DFT results

Compound, Space group, Case, Functional, Remark, Result
clean ruthenium (0001) surface, -, "reaction HfCpCl3 → Hf(C5H5)Cl2* + Cl* (HfCpCl3 = trichloro(cyclopentadienyl)hafnium) at a full inhibitor layer of butanethiol (bound by BuSH → C4H9S* + ½ H2; 5.7 per nm²), less one molecule per cell,, A = 1.57 nm² per cell", r2SCAN+rVV10, "the inhibitors move aside, over an unknown barrier", reacting Hf-Cl distance at the transition state 3.15 Å; reacting Hf-Ru distance at the transition state 2.70 Å; reacting Cl-Ru distance at the transition state 2.37 Å
amorphous InGaZnO4 of low density (5.53 g/cm³), -, "Ga atom (bonded to 4 O; 3.82 Å from the defect) at an O vacancy (charge +2; the missing O was bonded to 1 Ga and 2 Zn; nearest metals Zn at 2.3 Å, Ga at 2.3 Å, Ga at 3.0 Å, Zn at 3.2 Å and Ga at 3.8 Å)", HSE06 on r2SCAN geometries, such values missed their lab check; a learned potential made the glass; includes a lasting rearrangement of the glass, quadrupole coupling C_Q of ⁷¹Ga -21.4 MHz
gas-phase reaction TeH(OEt) → TeH(OH) + C2H4, -, -, ωB97M-V//PBE0-D3(BJ), not checked against measurements, activation enthalpy at 298 K (one step) 252.8 kJ/mol; Gibbs energy of activation at 298 K and 1 bar (one step) 252 kJ/mol; Gibbs energy of activation at 500 K and 1 bar (one step) 250 kJ/mol; Gibbs energy of activation at 700 K and 1 bar (one step) 249 kJ/mol
ordered In0.75Al0.25As, P-43m, "H at an interstitial site, alloy with ordered site occupancies", DD-RSH-CAM, -, "distance from the H atom to its nearest neighbour, As (charge +1) 1.54 Å; distance from the H atom to its nearest neighbour, Al (charge -1) 1.68 Å"
unsupported 10-cation-layer HfO2 (-111) slab cleaved from the monoclinic P21/c phase, -, bare surfaces, r2SCAN+rVV10, the same calculation in HSE06 missed its lab check; the k-mesh can miss a band edge, "ionisation energy (from the bulk band edge, mean of both faces) 7.30 eV"
elementary step Si(CH3)(OH)* + * → CH3* + SiOH* on W(110), -, -, rev-vdW-DF2, this method missed its lab check, activation barrier from the adsorbed reactant 0.58 eV
SiHCl(ads) → SiCl(ads) + H(ads) on the Mo(111) surface, -, -, harmonic transition-state theory on r2SCAN+rVV10//rev-vdW-DF2, "the same calculation in rev-vdW-DF2 missed its lab check on barriers; only an estimate, as no saddle converged; a reactant or product has no intact minimum", "log10 of the backward rate constant in s⁻¹ (300 °C, per site at unit coverages) 3.0"
"indium zinc oxide (amorphous, 1 In per 3 Zn)", -, "O atom (bonded to 4 Zn at 1.96 to 2.00 Å), no defects, quench #4", DFT (r2SCAN), such values missed their lab check; a learned potential made the glass, quadrupole coupling C_Q of ¹⁷O -3.68 MHz; field-gradient asymmetry η 0.15